DFT results

LDA on r²SCAN+rVV10 geometries run on freestanding Hf0.5Zr0.5O2 membrane with (100) faces and 6 cation layers, derived from the polar oIII polymorph (Pca2_1), c as polar axis, alternating Hf and Zr planes, 1×2 cell, no passivation, 1 Ca for Hf with 1 O vacancy per cell of 51 Å², dopants in the top cation layer at the face lower in vacuum level before doping (remark: not checked against measurements) finished: E_sol per Ca (rocksalt CaO → monoclinic HfO2) = -0.469 eV per Ca, doping-induced shift in the vacuum-level offset (high-E_vac side minus low-E_vac side, as assigned before doping) = 0.67 eV
one-shot HSE06 on r²SCAN+rVV10 orbitals and geometries run on self-supporting (101)-cut sheet of tetragonal anatase (I41/amd) TiO2 made up of 6 layers of cations, 2×1 cell, bare, 1 Ca on Ti sites and 1 O vacancy per 39 Å² cell, dopants in the middle layers (remark: not checked against measurements) finished: solution energy (taking up rock-salt CaO and giving off rutile TiO2) = 1.259 eV per Ca